Calculated properties

r2SCAN meta-GGA gives MoTaHf (space group Imma, #74) a volume-normalised absorption cross-section of a small spherical particle in water over 400–700 nm of 9.6 μm²/μm³ and a volume-normalised absorption cross-section of a small spherical particle in water over 700–1350 nm of 4.1 μm²/μm³. r2SCAN meta-GGA gives Ga5ZnTi4 (space group P4/m, #83) a volume-normalised absorption cross-section of a small spherical particle in water over 400–700 nm of 13 μm²/μm³ and a volume-normalised absorption cross-section of a small spherical particle in water over 700–1350 nm of 5.3 μm²/μm³. r2SCAN meta-GGA gives La2Ga2Al (space group P4/mbm) a volume-normalised absorption cross-section of a small spherical particle in water over 400–700 nm of 15 μm²/μm³ and a volume-normalised absorption cross-section of a small spherical particle in water over 700–1350 nm of 4.2 μm²/μm³. r2SCAN meta-GGA predicts that Mn2VAl (space group Fm-3m) has a volume-normalised absorption cross-section of a small spherical particle in water over 400–700 nm of 12 μm²/μm³ and a volume-normalised absorption cross-section of a small spherical particle in water over 700–1350 nm of 5.6 μm²/μm³. r2SCAN meta-GGA gives In4Ag4Ba (space group P42/nmc, #137) a volume-normalised absorption cross-section of a small spherical particle in water over 400–700 nm of 16 μm²/μm³ and a volume-normalised absorption cross-section of a small spherical particle in water over 700–1350 nm of 4.2 μm²/μm³. r2SCAN meta-GGA predicts that In3CdMg4 (space group P4/mmm, #123) has a volume-normalised absorption cross-section of a small spherical particle in water over 400–700 nm of 6.4 μm²/μm³ and a volume-normalised absorption cross-section of a small spherical particle in water over 700–1350 nm of 2.3 μm²/μm³. r2SCAN meta-GGA predicts that In2Ir4LaGe4 (space group I-42m, #121) has a volume-normalised absorption cross-section of a small spherical particle in water over 400–700 nm of 7.1 μm²/μm³ and a volume-normalised absorption cross-section of a small spherical particle in water over 700–1350 nm of 2.4 μm²/μm³. r2SCAN meta-GGA gives Sn3Ca2Sr5N2 (space group Cmmm, #65) a volume-normalised absorption cross-section of a small spherical particle in water over 400–700 nm of 13 μm²/μm³ and a volume-normalised absorption cross-section of a small spherical particle in water over 700–1350 nm of 3.8 μm²/μm³. r2SCAN meta-GGA gives Au3Ag4Pd2 (space group C2/m, #12) a volume-normalised absorption cross-section of a small spherical particle in water over 400–700 nm of 25 μm²/μm³ and a volume-normalised absorption cross-section of a small spherical particle in water over 700–1350 nm of 4.6 μm²/μm³. r²SCAN+rVV10 gives Zr2AsSe6 (space group C2/m, #12) a volume-normalised absorption cross-section of a small spherical particle in water over 400–700 nm of 11 μm²/μm³ and a volume-normalised absorption cross-section of a small spherical particle in water over 700–1350 nm of 3.5 μm²/μm³. r2SCAN meta-GGA predicts that Ba2Pd3P3 (space group Immm) has a volume-normalised absorption cross-section of a small spherical particle in water over 400–700 nm of 17 μm²/μm³ and a volume-normalised absorption cross-section of a small spherical particle in water over 700–1350 nm of 9.4 μm²/μm³. r2SCAN meta-GGA gives Ga3CuEu (space group I4mm, #107) a volume-normalised absorption cross-section of a small spherical particle in water over 400–700 nm of 16 μm²/μm³ and a volume-normalised absorption cross-section of a small spherical particle in water over 700–1350 nm of 5.7 μm²/μm³. r2SCAN meta-GGA gives SrV2As2 (space group I4/mmm) a volume-normalised absorption cross-section of a small spherical particle in water over 400–700 nm of 14 μm²/μm³ and a volume-normalised absorption cross-section of a small spherical particle in water over 700–1350 nm of 9.0 μm²/μm³. r2SCAN meta-GGA gives Au2Ag3Sc4 (space group P-3m1, #164) a volume-normalised absorption cross-section of a small spherical particle in water over 400–700 nm of 25 μm²/μm³ and a volume-normalised absorption cross-section of a small spherical particle in water over 700–1350 nm of 5.9 μm²/μm³. r2SCAN meta-GGA gives Ga2MoTi3C2 (space group P3m1, #156) a volume-normalised absorption cross-section of a small spherical particle in water over 400–700 nm of 12 μm²/μm³ and a volume-normalised absorption cross-section of a small spherical particle in water over 700–1350 nm of 4.5 μm²/μm³. r2SCAN meta-GGA gives Au6Pd5Hf (space group Immm, #71) a volume-normalised absorption cross-section of a small spherical particle in water over 400–700 nm of 16 μm²/μm³ and a volume-normalised absorption cross-section of a small spherical particle in water over 700–1350 nm of 5.0 μm²/μm³. r2SCAN meta-GGA gives fcc rubidium a volume-normalised absorption cross-section of a small spherical particle in water over 400–700 nm of 33 μm²/μm³ and a volume-normalised absorption cross-section of a small spherical particle in water over 700–1350 nm of 72 μm²/μm³. r²SCAN+rVV10 gives Bi3Au2 (space group C2/c, #15) a volume-normalised absorption cross-section of a small spherical particle in water over 400–700 nm of 13 μm²/μm³ and a volume-normalised absorption cross-section of a small spherical particle in water over 700–1350 nm of 2.3 μm²/μm³. r2SCAN meta-GGA gives PdRuZrSc (space group F-43m, #216) a volume-normalised absorption cross-section of a small spherical particle in water over 400–700 nm of 17 μm²/μm³ and a volume-normalised absorption cross-section of a small spherical particle in water over 700–1350 nm of 5.5 μm²/μm³. r2SCAN meta-GGA gives CuIrCoTa (space group F-43m, #216) a volume-normalised absorption cross-section of a small spherical particle in water over 400–700 nm of 10 μm²/μm³ and a volume-normalised absorption cross-section of a small spherical particle in water over 700–1350 nm of 4.4 μm²/μm³. r2SCAN meta-GGA predicts that In4PtIrSr2 (space group Amm2, #38) has a volume-normalised absorption cross-section of a small spherical particle in water over 400–700 nm of 19 μm²/μm³ and a volume-normalised absorption cross-section of a small spherical particle in water over 700–1350 nm of 6.3 μm²/μm³. r2SCAN meta-GGA gives In2Au3Ge (space group Cmc21, #36) a volume-normalised absorption cross-section of a small spherical particle in water over 400–700 nm of 8.9 μm²/μm³ and a volume-normalised absorption cross-section of a small spherical particle in water over 700–1350 nm of 1.9 μm²/μm³. r2SCAN meta-GGA gives In2Au4Ca3 (space group C2/m, #12) a volume-normalised absorption cross-section of a small spherical particle in water over 400–700 nm of 26 μm²/μm³ and a volume-normalised absorption cross-section of a small spherical particle in water over 700–1350 nm of 6.3 μm²/μm³. r2SCAN meta-GGA predicts that Au2Sc (space group I4/mmm, #139) has a volume-normalised absorption cross-section of a small spherical particle in water over 400–700 nm of 15 μm²/μm³ and a volume-normalised absorption cross-section of a small spherical particle in water over 700–1350 nm of 6.6 μm²/μm³.